compound, symmetry, functional, result
monoclinic Li₂Pb₃US₆, "C2/m, #12", r2SCAN, principal EFG component V_zz at the Li site -0.032 ×10²¹ V/m²; asymmetry parameter η of the Li EFG tensor 0.34; unsigned quadrupole coupling constant (QCC) of Li 0.031 MHz; highest Li NQR frequency 0.016 MHz
VMnGa, P63/mmc, r2SCAN, principal EFG component V_zz at the V site -1.63 ×10²¹ V/m²; asymmetry parameter η of the V EFG tensor 0.00; unsigned quadrupole coupling constant (QCC) of V 2.05 MHz; highest V NQR frequency 0.439 MHz; principal EFG component V_zz at the Mn site 3.41 ×10²¹ V/m²; asymmetry parameter η of the Mn EFG tensor 0.00
TiGeTe6, C2/m, r2SCAN+rVV10, principal EFG component V_zz at the Ti site -3.97 ×10²¹ V/m²; asymmetry parameter η of the Ti EFG tensor 0.05; unsigned quadrupole coupling constant (QCC) of Ti 23.7 MHz; highest Ti NQR frequency 5.08 MHz; principal EFG component V_zz at the Ge site -11.1 ×10²¹ V/m²; asymmetry parameter η of the Ge EFG tensor 0.12
TaWMo, P3m1, r2SCAN, principal EFG component V_zz at the Mo site 0.72 ×10²¹ V/m²; asymmetry parameter η of the Mo EFG tensor 0.00; unsigned quadrupole coupling constant (QCC) of Mo 0.383 MHz; highest Mo NQR frequency 0.115 MHz
orthorhombic ScW₆Mo₅, "Immm, #71", r2SCAN, principal EFG component V_zz at the Sc site 0.67 ×10²¹ V/m²; asymmetry parameter η of the Sc EFG tensor 0.58; unsigned quadrupole coupling constant (QCC) of Sc 3.58 MHz; highest Sc NQR frequency 0.741 MHz
Ba3GeSe4, Pm, r2SCAN+rVV10, principal EFG component V_zz at the Ge site 4.22 ×10²¹ V/m²; asymmetry parameter η of the Ge EFG tensor 0.89; unsigned quadrupole coupling constant (QCC) of Ge 20.0 MHz; highest Ge NQR frequency 3.11 MHz
orthorhombic NbRh₂, "Cmmm, #65", r2SCAN, principal EFG component V_zz at the Nb site -1.48 ×10²¹ V/m²; asymmetry parameter η of the Nb EFG tensor 0.87; unsigned quadrupole coupling constant (QCC) of Nb 11.5 MHz; highest Nb NQR frequency 1.79 MHz
monoclinic Ca₂Ag₂F₇, "C2/m, #12", r2SCAN, principal EFG component V_zz at the Ag site 9.33 ×10²¹ V/m²; asymmetry parameter η of the Ag EFG tensor 0.11; principal EFG component V_zz at the Ca site -1.69 ×10²¹ V/m²; asymmetry parameter η of the Ca EFG tensor 0.36; unsigned quadrupole coupling constant (QCC) of Ca 1.66 MHz; highest Ca NQR frequency 0.352 MHz
triclinic Lu₅GaS₉, "P1̄, #2", r2SCAN, principal EFG component V_zz at the Ga site -3.07 ×10²¹ V/m²; asymmetry parameter η of the Ga EFG tensor 0.25; unsigned quadrupole coupling constant (QCC) of Ga 12.7 MHz; highest Ga NQR frequency 6.41 MHz
Hg3HfSe2Cl6, P-3m1, r2SCAN+rVV10, principal EFG component V_zz at the Cl site 7.21 ×10²¹ V/m²; asymmetry parameter η of the Cl EFG tensor 0.34; unsigned quadrupole coupling constant (QCC) of Cl 14.3 MHz; highest Cl NQR frequency 7.26 MHz
C11H14BCoF4, Cc, r2SCAN+rVV10, principal EFG component V_zz at the Co site 13.4 ×10²¹ V/m²; asymmetry parameter η of the Co EFG tensor 0.59; unsigned quadrupole coupling constant (QCC) of Co 136 MHz; highest Co NQR frequency 28.0 MHz; principal EFG component V_zz at the B site 0.05 ×10²¹ V/m²; asymmetry parameter η of the B EFG tensor 0.58
rhombohedral Ba₂LaSbO₆, "R3̄, #148", r2SCAN, principal EFG component V_zz at the Ba site 3.86 ×10²¹ V/m²; asymmetry parameter η of the Ba EFG tensor 0.00; unsigned quadrupole coupling constant (QCC) of Ba 22.0 MHz; highest Ba NQR frequency 11.0 MHz; principal EFG component V_zz at the La site 3.75 ×10²¹ V/m²; asymmetry parameter η of the La EFG tensor 0.00
SrInTaO5, C2/c, r2SCAN, principal EFG component V_zz at the Sr site 9.90 ×10²¹ V/m²; asymmetry parameter η of the Sr EFG tensor 0.25; unsigned quadrupole coupling constant (QCC) of Sr 73.0 MHz; highest Sr NQR frequency 12.1 MHz; principal EFG component V_zz at the In site 6.03 ×10²¹ V/m²; asymmetry parameter η of the In EFG tensor 0.24
monoclinic La₃BiPO, "P2₁/m, #11", r2SCAN+rVV10, principal EFG component V_zz at the Bi site 17.5 ×10²¹ V/m²; asymmetry parameter η of the Bi EFG tensor 0.07; unsigned quadrupole coupling constant (QCC) of Bi 179 MHz; highest Bi NQR frequency 29.8 MHz; principal EFG component V_zz at the P site 0.71 ×10²¹ V/m²; asymmetry parameter η of the P EFG tensor 0.70
Sc8C2N3, C2/m, r2SCAN, principal EFG component V_zz at the C site 0.72 ×10²¹ V/m²; asymmetry parameter η of the C EFG tensor 0.06
Sc4Pb2N, I4/mmm, r2SCAN, principal EFG component V_zz at the Pb site -7.61 ×10²¹ V/m²; asymmetry parameter η of the Pb EFG tensor 0.00; principal EFG component V_zz at the N site 1.44 ×10²¹ V/m²; asymmetry parameter η of the N EFG tensor 0.00; unsigned quadrupole coupling constant (QCC) of N 0.712 MHz; highest N NQR frequency 0.534 MHz